| crystal | symmetry | system | theory | remark | result |
|---|---|---|---|---|---|
| Li3La3Pd2PtSi3 | Imm2 | - | revTPSS | doubtful: the gap is so narrow that the bands may be inverted | directionally averaged hole effective mass (harmonic mean) 0.390 mₑ |
| CsMoBr6 | R-3m | - | MS0 | - | directionally averaged hole effective mass (harmonic mean) 7.386 mₑ; maximum local spin moment 0.918 μ_B |
| C$_{10}$H$_{34}$N$_4$Rb$_2$O$_{22}$P$_4$ | P$\bar{1}$ | - | rVV10 | doubtful | directionally averaged hole effective mass (harmonic mean) 7.146 mₑ |
| ordered Sn$_{0.5}$Si$_{0.5}$O$_2$ | R3m | - | PBEsol | - | directionally averaged hole effective mass (harmonic mean) 3.123 mₑ |
| La$_2$SiBr$_2$ | R$\bar{3}$m | - | optB88-vdW | doubtful: the gap is so narrow that the bands may be inverted | directionally averaged hole effective mass (harmonic mean) 0.741 mₑ |
| RbZn$_2$I$_5$ | C2 | - | LDA | - | directionally averaged hole effective mass (harmonic mean) 0.980 mₑ |
| Pb$_2$Zn$_3$S$_2$Se$_3$ | Imm2 | - | r2SCAN | doubtful | directionally averaged hole effective mass (harmonic mean) 0.494 mₑ |
| RbTlCu2H4 | F-43m | - | HSE06 | doubtful | directionally averaged hole effective mass (harmonic mean) 0.605 mₑ |
| BeCdGeO4 | I-4 | - | r2SCAN | - | directionally averaged hole effective mass (harmonic mean) 1.886 mₑ; Hill shear modulus 47.92 GPa; Hill-averaged Young's modulus 125.2 GPa; second-order elastic constant C$_{11}$ 197.8 GPa; second-order elastic constant C$_{12}$ 98.80 GPa |
| Pb$_2$Cd$_3$SeTe$_4$ | Cm | - | v2-sregTM | - | directionally averaged hole effective mass (harmonic mean) 1.045 mₑ |
| carbon disulfide (CS$_2$) | P4$_2$/mnm | - | HSE06+D3 | doubtful | directionally averaged hole effective mass (harmonic mean) 1.135 mₑ |
| Ag3PS4 | Pmn21 | +2.25% shear strain between [001] and [010] | PBEsol | - | directionally averaged hole effective mass (harmonic mean) 0.783 mₑ; energy difference ΔE with respect to the unstrained lattice 0.435 meV atom⁻¹; shear component of the stress tensor 0.297 GPa |
| BeCd4S5 | I-4 | +1.5% biaxial strain in the (001) plane | PBEsol | - | directionally averaged hole effective mass (harmonic mean) 0.357 mₑ; energy difference ΔE with respect to the unstrained lattice 1.839 meV atom⁻¹; mean in-plane normal stress in the tension-positive convention 0.947 GPa |
| Pb$_2$Sn$_2$HgS$_5$ | Cm | +1.5% biaxial strain parallel to (001) | SCAN+rVV10 | doubtful | directionally averaged hole effective mass (harmonic mean) 0.371 mₑ |
| SrZnSSe | R3m | - | LDA+U | - | directionally averaged hole effective mass (harmonic mean) 0.359 mₑ |
| SrBi$_2$O$_4$ | C2/m | - | LDA | doubtful | directionally averaged hole effective mass (harmonic mean) 2.034 mₑ |